[r²SCAN] AuSn(100) surface (space group Pnma, orthorhombic), 17.3 Å slab: average nearest-neighbor distance ⟨dNN⟩ = 2.792 Å, film thickness (nucleus to nucleus) = 15.28 Å, minimum distance between any two atoms = 2.767 Å
[r²SCAN+D3(BJ)] HfPt4S2Se8 (space group Cm, monoclinic), sheet, 1 ML: average nearest-neighbor distance ⟨dNN⟩ = 2.480 Å, thickness t measured between outermost atomic centres = 3.268 Å, unit-cell parameter a = 3.672 Å, lattice parameter b = 31.11 Å
[PBEsol] La2Ag2SiSn(11-20) surface (space group P3m1, trigonal), 7.0 Å slab: average nearest-neighbor distance ⟨dNN⟩ = 2.818 Å, film thickness (nucleus to nucleus) = 5.169 Å, minimum distance between any two atoms = 2.566 Å
[r²SCAN] SrRh2Sn2(100) surface (space group P4/nmm, tetragonal), 6.8 Å slab: average nearest-neighbor distance ⟨dNN⟩ = 2.726 Å, film thickness (nucleus to nucleus) = 4.777 Å, minimum distance between any two atoms = 2.525 Å